Computed values

crystal & space group & system & method & remark & highest Γ-point phonon frequency [1/cm] \\
\hline
SrGaSnH & P3m1 & +1.6% biaxial strain in the (0001) plane & MACE-MPA-0 (machine-learned potential) & without LO-TO splitting & 1144 \\
PbSiGe2 & P-4m2 & - & LDA & without LO-TO splitting & 358 \\
NbTaVC$_2$ & R3m, #160 & - & PET-OMAD-S (machine-learned potential) & without LO-TO splitting & 681 \\
MgZn3Se4 & I-42m & - & PET-MAD-S 1.6 (machine-learned potential) & without LO-TO splitting & 299 \\